Simulation summary

At the r2SCAN on HSE06 geometries level, Al on Si's site next to a vacancy of Si in diamond cubic Si (space group Fd-3m) (charge -1, spin 1, about D3d symmetry, nucleus: Si with 3 Si at 2.35 to 2.41 Å and 1 Al at 2.76 Å, with the most spin, mean of 6 alike) (remark: the ground state is unsure; the isotropic part lacks core polarization) shows a ²⁹Si isotropic hyperfine coupling constant of -88.9 MHz and an A_dip(²⁹Si) (A∥ = A_iso + 2A_dip) of -9.80 MHz.

At the PBEsol on HSE06 geometries level, a phosphorus-on-silicon substitution (P_Si) in α-quartz silicon(IV) oxide (charge 0, spin 1/2, about C2 symmetry, nucleus: Si with 4 O at 1.60 to 1.62 Å, 4.5 Å from the atom with the most spin, mean of 2 alike) (remark: this charge is never the stable one; the isotropic part lacks core polarization) shows a ²⁹Si isotropic hyperfine coupling constant of 0.71 MHz and an A_dip(²⁹Si) (A∥ = A_iso + 2A_dip) of -0.19 MHz.

At the r2SCAN on HSE06 geometries level, B on Si's site next to interstitial H in β-Si3N4 (space group P63/m) (charge -1, spin 1/2, about C1 symmetry, nucleus: Si with 4 N at 1.73 to 1.74 Å, 2.79 Å from the atom with the most spin) (remark: this charge is never the stable one; the isotropic part lacks core polarization) shows a ²⁹Si isotropic hyperfine coupling constant of -2.51 MHz and an A_dip(²⁹Si) (A∥ = A_iso + 2A_dip) of -0.49 MHz.

At the PBEsol on HSE06 geometries level, an oxygen-on-carbon substitution complexed with the carbon vacancy (O_C–V_C) in 3C-carborundum (space group F-43m) (3C polytype, charge +1, spin 1/2, about Cs symmetry, nucleus: Si with 4 C at 1.88 to 1.91 Å, 3.06 Å from the atom with the most spin, mean of 2 alike) (remark: the isotropic part lacks core polarization) shows a ²⁹Si isotropic hyperfine coupling constant of -6.89 MHz and an A_dip(²⁹Si) (A∥ = A_iso + 2A_dip) of -1.40 MHz.